rhombohedral Zr₃Mo₃GeC₅ in R3m
functional: DFT (PBEsol)
average volume per atom: 12.2 Å³ per atom